Simulation summary

## pristine m-HfO2(-111), ordered monolayer of the thiol C2H6S (R-SH → RS* + H*, R = ethyl, H* on a surface anion), grafting density 2.29 molecules/nm², 1 per simulation cell
rev-vdW-DF2 results
avg. no. of bonds to substrate: 2 per molecule
average S(molecule)–Hf(surface) bond distance: 2.73 angstrom

## alpha-phase Al2O3 with a clean exposed (0001) plane, ordered monolayer of the thiol C6H6S (R-SH → RS* + H*, R = phenyl, H* on a surface anion), grafting density 2.56 molecules/nm², 1 per simulation cell
rev-vdW-DF2 results
avg. no. of bonds to substrate: 2 per molecule
S_ads–Al_surf bond distance: 2.30 angstrom
C_ads–Al_surf bond distance: 2.38 angstrom